With LDA, we obtain for a neutral Te-on-Hg antisite (Te_Hg) (site 5 of 5) in CdHg5STe5 (space group Cm) (36-atom cell, μ_i = μ_i(pure element)) (remark: doubtful: it includes the strain energy of another functional's geometry) a formation energy E_f of 1.56 eV.
With LDA, we obtain for a neutral Sb vacancy (8-fold site) in La3ZrSb5 (space group P63/mcm) (36-atom cell, from the pure elements) (remark: doubtful: it includes the strain energy of another functional's geometry) a formation energy E_f of 1.83 eV.
With r²SCAN+D3(BJ)+SOC, we obtain for a neutral Bi vacancy (V_Bi) in intermetallic La6AlBi (space group P4/mmm) (32-atom cell, μ_i = μ_i(pure element)) a formation energy E_f of 4.12 eV.
With rVV10, we obtain for neutral O in an interstitial position (O_i) in ZrTi2Sn2S10 (zirconium titanium tin sulfide) (space group P3m1) (45-atom cell, μ_i = μ_i(pure element)) a formation energy E_f of -1.20 eV.